formula, system, functional, remark, result
amorphous In-Zn oxide (In:Zn = 5:1), "O atom (bonded to 2 In and 2 Zn; 3.31 Å from the defect) at an O vacancy (charge +2; the missing O was bonded to 2 In and 1 Zn; nearest metals Zn at 2.3 Å, In at 2.3 Å, In at 2.5 Å, Zn at 3.0 Å and Zn at 3.1 Å)", HSE06 on r²SCAN geometries, such values missed their lab check; a learned potential made the glass, ¹⁷O QCC (C_Q) 2.66 MHz
amorphous oxide of In and Ga in the atomic ratio 1:2, "O atom (bonded to 2 In and 2 Ga; 3.04 Å from the defect) at an O vacancy (charge 0; the missing O was bonded to 1 In and 2 Ga; nearest metals Ga at 1.5 Å, In at 1.5 Å, Ga at 2.5 Å, Ga at 3.3 Å and In at 3.4 Å)", HSE06 on r²SCAN geometries, such values missed their lab check; a learned potential made the glass, ¹⁷O QCC (C_Q) -1.45 MHz
amorphous InGaZnO_x (In/Ga/Zn molar ratio 1/1/4), "O atom (bonded to 2 In and 2 Zn at 2.00 to 2.34 Å), defect-free, quenched sample 5", r²SCAN with semicore states, such values missed their lab check; a learned potential made the glass, ¹⁷O QCC (C_Q) -1.07 MHz
amorphous InGaZnO_x (In/Ga/Zn molar ratio 3/2/1), "O atom (bonded to 2 In and 1 Ga; 3.88 Å from the defect) at interstitial H (charge -1; as H on metal; nearest metals Ga at 1.7 Å, Zn at 1.7 Å, Ga at 2.4 Å, In at 2.9 Å and In at 2.9 Å)", HSE06 on r²SCAN geometries, "such values missed their lab check; a learned potential made the glass; usually not the lowest form at this charge; the sign means little, as η is near 1", ¹⁷O QCC (C_Q) 3.97 MHz
amorphous InGaZnO_x (In/Ga/Zn molar ratio 2/3/1), "O atom (of a hydroxyl; neighbours In at 2.19 Å (which has 6 O), In at 2.20 Å (6 O), In at 2.32 Å (5 O); H at 1.005 Å; 1.01 Å from the defect) at interstitial H (charge +1; as a hydroxyl; nearest metals Ga at 2.6 Å, Zn at 2.6 Å, In at 2.7 Å, In at 2.7 Å and In at 2.7 Å)", LAK on r²SCAN geometries, such values missed their lab check; a learned potential made the glass; the structure isn't a minimum in HSE06; includes a lasting rearrangement of the glass, ¹⁷O QCC (C_Q) -4.83 MHz; η_Q 0.63
amorphous oxide of In and Zn in the atomic ratio 2:1, "O atom (bonded to 2 In and 2 Zn; 3.43 Å from the defect) at interstitial H (charge -1; as a hydroxyl; nearest metals Zn at 2.4 Å, In at 2.5 Å, Zn at 2.8 Å, Zn at 2.8 Å and Zn at 2.9 Å)", HSE06 on r²SCAN geometries, "such values missed their lab check; a learned potential made the glass; it may ionize in a larger cell; metals trap two of the electrons, and in HSE06 such forms are almost never as stable as charge +1; includes a lasting rearrangement of the glass; the sign means little, as η is near 1", ¹⁷O QCC (C_Q) 2.93 MHz
non-crystalline InGaZnO4 formed by cooling at 3 kelvin per picosecond, "O atom (bonded to 2 Ga and 1 Zn; 3.95 Å from the defect) at an O vacancy (charge 0; the missing O was bonded to 2 In and 2 Zn; nearest metals In at 1.9 Å, In at 1.9 Å, Zn at 2.2 Å, Zn at 2.3 Å and Ga at 3.4 Å)", LAK on r²SCAN geometries, such values missed their lab check; a learned potential made the glass, ¹⁷O QCC (C_Q) 4.57 MHz
amorphous InGaZnO_x (In/Ga/Zn molar ratio 1/4/1), "O atom (bonded to 3 Ga at 1.84 to 1.91 Å) (the highest in coupling of 3 such), defect-free, quenched sample 4", LAK on r²SCAN geometries, such values missed their lab check; a learned potential made the glass, ¹⁷O QCC (C_Q) 5.97 MHz
amorphous oxide of Ga and Zn in the atomic ratio 1:2, "O atom (bonded to 1 Ga and 3 Zn; 2.94 Å from the defect) at an O vacancy holding two H (charge +2; as one H on metal and a hydroxyl; the missing O was bonded to 1 Ga and 3 Zn; nearest metals Zn at 1.7 Å, Zn at 2.0 Å, Zn at 2.9 Å, Ga at 3.0 Å and Zn at 3.1 Å)", r2SCAN, such values missed their lab check; a learned potential made the glass; includes a lasting rearrangement of the glass, ¹⁷O QCC (C_Q) 4.51 MHz; η_Q 0.37
amorphous In-Ga-Zn oxide (In:Ga:Zn = 5:1:6), "O atom (bonded to 2 In and 2 Zn; 3.22 Å from the defect) at an O vacancy with one H 2.6 Å away (charge -1; as H on metal; the missing O was bonded to 2 In and 2 Zn; the metals nearest to the vacant site are In at 1.6 Å, In at 1.9 Å, Zn at 2.6 Å, Zn at 2.7 Å and Zn at 2.9 Å)", r2SCAN, "such values missed their lab check; a learned potential made the glass; it may ionize in a larger cell; metals trap two of the electrons, and in HSE06 such forms are almost never as stable as charge +1", ¹⁷O QCC (C_Q) 2.11 MHz; η_Q 0.42
amorphous In-Ga-Zn oxide (In:Ga:Zn = 3:1:2), "O atom (bonded to 3 In and 1 Zn; 2.88 Å from the defect) at interstitial H (charge -1; as H on metal; nearest metals Zn at 1.7 Å, In at 1.9 Å, In at 2.2 Å, In at 2.8 Å and In at 3.2 Å)", r2SCAN, such values missed their lab check; a learned potential made the glass; usually not the lowest form at this charge, ¹⁷O QCC (C_Q) -3.74 MHz; η_Q 0.79
amorphous oxide of Ga and Zn in the atomic ratio 1:5, "O atom (bonded to 1 Ga and 3 Zn; 2.75 Å from the defect) at an O vacancy holding one H (charge +1; as H on metal; the missing O was bonded to 2 Ga and 1 Zn; nearest metals Ga at 1.7 Å, Zn at 2.0 Å, Ga at 2.9 Å, Zn at 3.1 Å and Ga at 3.4 Å)", r2SCAN, "such values missed their lab check; a learned potential made the glass; the sign means little, as η is near 1", ¹⁷O QCC (C_Q) 2.13 MHz; η_Q 0.99